Computed values

Formula  Symmetry  Case  Theory  Isotropic ¹⁴N hyperfine coupling a [MHz]  Axial ¹⁴N hyperfine coupling b (A∥ = a + 2b) [MHz]  Quadrupole coupling eQVzz/h of ¹⁴N [MHz]  Field-gradient asymmetry η  Net spin on the atom (in its Voronoi cell) [electrons]  Net s spin on the atom (in its PAW sphere) [electrons]
beta-Si<sub>3</sub>N<sub>4</sub>  P6<sub>3</sub>/m, #176  germanium-vacancy pair (Ge<sub>Si</sub>–V<sub>N</sub>), charge -2, spin 1/2, on the N site with 3 Si at a mean 1.74 Å, about Cs symmetry, nucleus: N with 3 Si at 1.71 to 1.75 Å, 4.63 Å from the atom with the most spin, mean of 2 alike  HSE06 hybrid DFT  2.24  0.18  -2.13  0.17  0.005  0.001